formula  symmetry  case  functional  result
Pb2SnS3  Immm  (001) surface, 18.6 Å thick layer  r²SCAN  mean distance to the nearest neighbour 2.838 Å; distance between the film's outermost nuclei 16.72 Å; shortest distance between two atoms 2.718 Å
Ta2Co6B  Fm-3m  C_{B}, 1 in every 4 substituted  r²SCAN  substitution energy 0.7 eV